| Compound | Space group | System | Theory | Remark | Result |
|---|---|---|---|---|---|
| the aqueous cleavage of the Si-Si bond of SiH2(SiH3)-SiH3 (a cluster model of silicon) by HF | - | 6 further explicit waters, etchant at 1 mol/L, associative path | ωB97M-V/SMD//B3LYP-D4 | this method missed its lab check | electronic energy of the reactant complex relative to the separated reactants -23.3 kJ/mol; electronic energy of the first transition state relative to the separated reactants (Si-F forms and 2 H transfers) 25.2 kJ/mol; electronic energy of the intermediate relative to the separated reactants (adduct) 14.8 kJ/mol; electronic energy of the second transition state relative to the separated reactants (Si-Si breaks and H transfer) 57.8 kJ/mol; electronic energy of the product complex relative to the separated reactants -98.4 kJ/mol |
| amorphous oxide of In and Zn in the atomic ratio 5:1 | - | O atom (bonded to 4 In at 2.15 to 2.29 Å), melt-quench model no. 4, without defects | DFT-r2SCAN | such values missed their lab check; a learned potential made the glass | quadrupole coupling C_Q of ¹⁷O 0.94 MHz; field-gradient asymmetry η 0.70 |
| B3 aluminium arsenide | - | molybdenum atom occupying an aluminum lattice site | DD-RSH-CAM | - | highest stable charge 1 e |
| adsorbed nickel cluster of 6 atoms on clean GaN(10-10) | - | without surface reaction | r2SCAN+rVV10 | this method missed its lab check; the flat form isn't level | energy of the heaped or upright form less the flat-lying form 0.42 eV |
| amorphous form of Ga2O3 | - | O atom (neighbours Ga at 1.81 Å (which has 4 O), Ga at 1.85 Å (5 O), Ga at 1.96 Å (3 O); 2.5 Å from the defect) at an O vacancy (charge 0; the missing O was bonded to 2 Ga; nearest metals Ga at 1.4 Å, Ga at 1.6 Å, Ga at 2.7 Å, Ga at 3.6 Å and Ga at 3.6 Å), 1 eV broadening, energies calibrated against the measured ZnO peak | LAK with a full core hole on r2SCAN geometries | not checked against measurements; a learned potential made the glass | peak cross-section of the O K-edge absorption (1st of 3 peaks) 1.35 Mb; peak cross-section of the O K-edge absorption (2nd of 3 peaks) 0.98 Mb; peak cross-section of the O K-edge absorption (3rd of 3 peaks) 0.57 Mb |
| SiH3N(CH3)2 adsorbed on Ni/Si-terminated NiSi(111) precovered with 1.9 Me-amd per nm² | - | 1.54 nm² cell, Me-amd: N,N'-dimethylacetamidinate | r2SCAN+rVV10//rev-vdW-DF2 | the search may have missed a lower arrangement of the layer; a rough estimate, and no saddle | energy to press the molecule through the layer, relative to the gas 0.25 eV |
| reaction Si2H6* → 2 SiH3* on Ru/Si-terminated CsCl-type RuSi(110) precovered with 2.1 tmm per nm² | - | 0.97 nm² cell, tmm: trimethylenemethane | r2SCAN+rVV10//rev-vdW-DF2 | the same calculation in rev-vdW-DF2 missed its lab check on clean surfaces' barriers | reverse activation barrier from the separately adsorbed products 1.45 eV; energy of the transition state relative to the gas-phase reactant -1.94 eV; energy of the transition state less that on the clean surface, both relative to the gas 0.12 eV |
| Rh(111) (clean surface) | - | ordered monolayer of the amine C18H39N (R-NH2 → RNH2*, R = octadecyl) | optB88-vdW on rev-vdW-DF2 geometries | not checked against measurements; a small difference, which magnifies errors | reaction energy per added molecule (on going from 4.02 to 4.60 per nm², negative if favourable) -2.2 eV; reaction energy per added molecule (on going from 4.60 to 5.36 per nm², negative if favourable) -2.0 eV |
| substitutional P on the Ti site in amorphous Ti42C17N41 | - | averaged over the different sites | PBEsol on r2SCAN geometries | not checked against measurements; a learned potential made the glass; only 1 site gave a value; sites were chosen for an easy hop of the host's atom | activation energy of the vacancy hop relative to Ti's own (barrier difference less binding) 0.30 eV |
| α-cristobalite SiO2(101) with 4.9 single silanols per nm² | - | band of the skeletal bend at CH bonded to two C and Hf (mixed with the skeletal bend at Hf bonded to 11 C and O; the highest in wavenumber of 3 such; 2 modes per cell) at the reacting site after the step O-H* + Hf(MeCp)2Me(OMe) → O-Hf(MeCp)2Me* + MeOH, 1.6 nm² cell | DFT-PBEsol | not checked against measurements; the product may have lower forms | infrared intensity (per cell, field normal to the surface) 0.8 km/mol |
| O vacancy in amorphous In–Ga–O with a cation ratio In:Ga of 3:1 | - | simulation cell of 180 atoms, sample ID 3 | DD-PBE0 + transition-state theory with r2SCAN prefactors | a learned potential made the glass; not checked against measurements | log10 of the defect's diffusivity in cm²/s (at 100 °C, Fermi level at the conduction band minimum, with trapping at charge 0) -18.5 |
| loss of H⁺ from [Cd(HSO4)(H2O)5]⁺ to give [Cd(SO4)(H2O)5] in water | - | ligand, in any protonation state: sulfate | r2SCAN-D4/SMD//B3LYP-D4 with no outer waters and a literature proton hydration energy | the same calculation in ωB97M-V/SMD missed its lab check; the method's mean absolute error on like measurements is 4.0 log units | pKa at 25 °C -1.5 |
| interstitial O near the Si(110)/SiO2 interface | - | 0.3 Å into the amorphous SiO2 from interface 1, bonded to 2 Si at charge 0, Fermi level at the VBM of Si, against O2 molecules | DFT-HSE06 | one site in one model; the defect moves or rebonds away from this site; not checked against measurements | formation energy (charge 0) -3.36 eV |
| Si-terminated bare CoSi2(111) surface (outermost trilayer Si-Co-Si) | - | surface Si atom (bonded to 3 Co and 3 Si, and to Cl of the adsorbate; level with the adsorbate-free surface's top heavy atom) beside intact adsorbed WCl5, areal coverage of 0.91 per square nanometer | r2SCAN on r2SCAN+rVV10 geometries | may be in another magnetic state; at best metastable, as a reacted form is lower | Bader charge of Si (ground state) 0.95 e; Bader charge of Si (with the core hole, counting its charge) 0.01 e |
| clean InAs(001) with the β2(2×4) reconstruction | - | reaction Ga(C2H5)3(g) → Ga(C2H5)2* + C2H5* (dissociative adsorption; Ga(C2H5)2 goes to the As atom and C2H5 to the In atom) at a threefold atom at the trench's edge and the dimer atom that it bears (bare In and bare As), lateral cell area of 2.96 nm² | r2SCAN+rVV10 | - | Ga-As distance at the transition state (a bond that the reaction forms) 2.56 Å; C-In distance at the transition state (a bond that the reaction forms) 2.39 Å; Ga-C distance at the transition state (a bond that the reaction breaks) 2.40 Å; lower bound on the transition state's imaginary frequency 42 cm-1 |
| monoclinic hafnium dioxide | P21/c, no. 14 | scandium atom occupying a hafnium lattice site complexed with an oxygen vacancy defect, at the O site with 4 Hf neighbors (average distance 2.20 Å), spin moment 0 μB in the -1 charge state and 1 μB in the -2 charge state | HISS + one-dimensional multiphonon theory with HSE06 coupling | the pair isn't bound at some charges; such values missed their lab check badly, and real capture can be far faster | direct multiphonon capture cross-section at 300 K (electron capture at charge -1) 4.7e-18 cm² |
| otherwise clean AlN(10-10) | - | reaction Ga(CH3)3(g) + NH2* → NH(Ga(CH3)2)* + CH4(g) (exchange with a surface group; the two bonds swap partners) at a surface Al atom, a neighbouring N bears H, 1.23 nm² cell | r2SCAN+rVV10 | not checked against measurements; other bonds change too; the reference surface relaxed to a lower form; the surface rearranged as it relaxed | activation barrier (from an intermediate) 1.77 eV; transition-state energy (relative to the separated reactants) -1.27 eV; reverse barrier (from an intermediate) 1.70 eV |
| Ti_Mo defect 5.2 Å below the Mo(111) surface | - | - | rev-vdW-DF2 | this method missed its lab check on pure metals | substitution energy (Ti taken from solid Ti, Mo returned to solid Mo) -0.59 eV |
| amorphous In-Ga-Zn oxide (In:Ga:Zn = 1:2:1) | - | O atom (bonded to 1 In and 2 Ga; 3.86 Å from the defect) at an O vacancy with one H 2.4 Å away (charge -1; as H on metal; the missing O was bonded to 3 Ga; the metals nearest to the vacant site are Ga at 1.4 Å, Zn at 2.0 Å, Ga at 2.3 Å, Zn at 3.0 Å and Ga at 3.2 Å) | LAK on r2SCAN geometries | such values missed their lab check; a learned potential made the glass; metals trap two of the electrons, and in HSE06 such forms are almost never as stable as charge +1 | quadrupole coupling C_Q of ¹⁷O 5.33 MHz |
| clean α-Al2O3(0001) slab | - | surface Al atom (bonded to 3 O, and to F of the adsorbate; 0.3 Å above the adsorbate-free surface's top heavy atom; one of 3 alike) beside the adsorbed product of the step WF5* → WF4* + F* (earlier: WF6 dissociates at its bond to F), areal coverage of 0.73 per square nanometer | r2SCAN on r2SCAN+rVV10 geometries | the product may have lower forms | Bader charge of Al (ground state) 2.48 e; Bader charge of Al (with the core hole, counting its charge) 2.98 e; range of the initial-state Al 2p3/2 shifts over the like atoms (highest less lowest) 1.04 eV |
| CH3OH* → CH3O* + H* on Ru(10-15) precovered with 5.9 C2H5/nm² | - | lateral cell area: 1.35 nm² | harmonic transition-state theory on RPBE//rev-vdW-DF2 | the layer has a lower arrangement that the search missed; the search may have missed a lower arrangement of the layer; the reactant is unbound in this method, so this means little | log10 of the forward rate constant in s⁻¹ (200 °C) 5.9; log10 of the forward rate constant in s⁻¹ (300 °C) 7.1; log10 of the forward rate constant in s⁻¹ (400 °C) 8.0 |
| the reaction Al(C2H5)* → Al* + C2H5* on Al/Ru-terminated RuAl(110) | - | - | rev-vdW-DF2 | this method missed its lab check | activation barrier from the adsorbed reactant 0.83 eV |
| clean (10-10) surface of β-Si3N4 | - | intact adsorbed HfCl4, areal coverage of 0.76 per square nanometer | r2SCAN on r2SCAN+rVV10 geometries | partly dissociated, with a bond stretched by over 18%; at best metastable, as a reacted form is lower | shift of the vacuum level by the adsorbate (relative to the adsorbate-free surface) -0.29 eV |
| disilicon dinitride oxide | Cmc21, no. 36 | chromium atom occupying a silicon lattice site, net spin moment: 3 μB for charge -1, 4 μB for charge -2 | DFT-HSE06 | - | transition level above valence band (-1/-2) 5.07 eV; transition level below conduction band (-1/-2) 1.53 eV |